Simulation summary

crystal, case, method, remark, result
Si dangling bond (backed by three Si) near the interface of HfO2/nitrided SiO2 on Si(001), "bottom interface Si(001)/SiO2, no. 4, 0.5 Å on the Si side", HSE06, one site in one model; this method failed its lab check, U_eff = E(q+1) + E(q−1) − 2E(q) at q = 0 0.91 eV
O interstitial in amorphous In-Ga-Zn-O (In:Ga:Zn = 1:3:2), "site with a peroxo group for q = 0, binding Ga (1.89 Å) and In (2.13 Å) through one O, Ga (1.93 Å) and In (2.55 Å) through the other", DD-PBE0, "a learned potential made the glass; not checked against measurements, and a related check on crystals missed; a single hole may be bound too weakly; one site in one model", correlation energy U -1.09 eV
peroxide defect formed by hole self-trapping (charge state +2) in amorphous In-Ga-Zn-O (In:Ga:Zn = 2:1:1), "residing within a few Å of an O atom with states at the top of the valence band, original first shell: 1 Ga at 1.84 Å, 2 Zn at 1.87 and 1.89 Å", HISS, "a learned potential made the glass; not checked against measurements, and a related check on crystals missed; a single hole may be bound too weakly; one site in one model", correlation energy U -0.49 eV
+2 charged peroxide defect (self-trapped holes) in amorphous InGaZnO4 with a low density of 5.53 g cm⁻³, "on atoms within a few Å of an O site at the top of the valence band, originally bonded to Ga at 2.00 Å, Zn at 2.06 Å, In at 2.08 Å, In at 2.16 Å", r²SCAN, "a learned potential made the glass; not checked against measurements, and a related check on crystals missed; a single hole may be bound too weakly; one site in one model; includes a lasting rearrangement of the glass; a lower form of another sort isn't counted; the holes would rather be in the valence band", correlation energy U -0.15 eV